When Zr₈Al₄Fe₃YCa₁₂Si₄O₄₈ (C2, No. 5) is calculated with r2SCAN+U, the incompressibility is 129 GPa. When V₂Ga₄O₉ (P3̄c1, No. 165) is calculated with r2SCAN+U, the crystal density is 5.89 g/cm3 and the formation energy ΔEcp relative to the most competing phases is 41 meV/atom. We ran r²SCAN on pyrochlore lanthanum hafnate and found that its formation energy per atom is -3.87 eV atom⁻¹. We ran r²SCAN on ZnFe (P4/nmm, No. 129) and found that its largest atomic magnetic moment is 2.75 μ_B, its saturation magnetisation μ_0M_s is 0.00 T, its magnitude of the spin polarisation P at the Fermi energy is 0.00 % and its FM stabilisation energy against the most favourable competing order is -54 meV per magnetic atom. When ErBiO3 (Ibca) is calculated with r²SCAN, the crystal density is 8.96 g/cm3 and the formation energy ΔEcp relative to the most competing phases is 71 meV/atom. When Sr3Ge2O7 (P21/c) is calculated with an optimally tuned hybrid (PBE-based, with a spin-orbit correction), the computed energy difference ΔEg between the smallest direct and fundamental band gaps using the optimally tuned (OT) hybrid is 0.00 eV. When orthorhombic palladium disulfide is calculated with r²SCAN, the incompressibility is 40 GPa. We ran r²SCAN on Ga₄Fe₃V₉ (P4̄3m, No. 215) and found that its formation energy per atom is -0.18 eV atom⁻¹. When NiSi₆₄ (R3̄m, No. 166) is calculated with r2SCANh, the r2SCANh band gap is 0.95 eV. We ran the study of a molecule's splitting in DFT (r2SCAN, on a path from the gas that only a learned potential relaxed) on Co₅TaSc₂B₂ (201) (P4/mbm, No. 127) (remark: on the TaCo2 side of (201)) and found that its r²SCAN barrier height Eb for dissociative chemisorption of gaseous H₂ is 0 eV. We ran r²SCAN on YEu (P3̄m1, No. 164) and found that its formation energy per atom is 0.02 eV atom⁻¹. When PtNdSi (112) (I4₁md, No. 109) is calculated with r²SCAN, the surface energy γ is 1.23 J/m2. When In₅CsS₈ (C2/m, No. 12) is calculated with the study of doping limits (r2SCAN+rVV10, against HSE06's band edges), the n-type doping limit (E_CBM − EF) is 0.025 eV. When ZrY₃N₄ (C2/m, No. 12) is calculated with r2SCAN, harmonic, the r2SCAN wavenumber of the lowest Γ-point optical phonon (negative when imaginary) is 144 cm⁻¹, the highest optical phonon frequency at the Gamma point calculated with r2SCAN without LO/TO splitting is 566 cm⁻¹, the lowest phonon frequency at cell-doubling wave vectors from r2SCAN (negative values denote imaginary modes) is 107 cm⁻¹, the frequency of the most unstable phonon mode from r2SCAN (negative, or 0 if all modes are stable) is 0 cm⁻¹, the highest r2SCAN phonon frequency is 570 cm⁻¹ and the average phonon frequency ⟨ω⟩ calculated with r2SCAN is 314 cm⁻¹. We ran r²SCAN on Zn₂Mg₆La (112) (P4/mmm, No. 123) and found that its r2SCAN E_ads(H₂, molecular) is -0.15 eV. When the point defect Alᵢ in Sc₅Si₃ (P6₃/mcm, No. 193) is calculated with r²SCAN (remark: with one Si atom pushed out of its site, with the framework broken), the interstitial aluminum binding energy is -1.23 eV. We ran the study of doping limits (r2SCAN, against HSE06's band edges) on perovskite zinc metagermanate (Pnma, No. 62) and found that its n-type doping limit (E_CBM − EF) is 0.15 eV and its E_pin(p-type) − E_VBM is 1.70 eV. We ran r²SCAN on Zn₅AgCu₄ (P4/mmm, No. 123) and found that its crystal density is 8.76 g/cm3, its formation energy ΔEcp relative to the most competing phases is 15 meV/atom, its cohesive energy of the solid is 2.66 eV atom⁻¹ and its total density of states (TDOS) at EF is 0.25 per eV per atom. When Zn₁₇Th₂ (0001) (R3̄m, No. 166) is calculated with r²SCAN (remark: on the ThZn3 side of (0001), with the saddle 0.30 eV below the gas), the r²SCAN barrier height Eb for dissociative chemisorption of gaseous N₂ is 0.00 eV. When PtScSr (P4/nmm, No. 129) is calculated with r²SCAN, the formation energy per atom is -0.89 eV atom⁻¹. When RhTi₅ (001) (P4/mmm, No. 123) is calculated with r²SCAN, the r2SCAN E_ads(CH₄, molecular) is -0.12 eV. We ran a fit to the RPA's screening (on r2SCAN's bands) on beta-gallium selenide and found that its screening wavenumber is 1.21 Å⁻¹. We ran r²SCAN on GaZn₈Si₇Sb₁₆ (103) (I4̄, No. 82) and found that its surface energy γ is 0.67 J/m2. We ran r²SCAN on InO (I4/mmm) and found that its formation energy per atom is -1.55 eV atom⁻¹.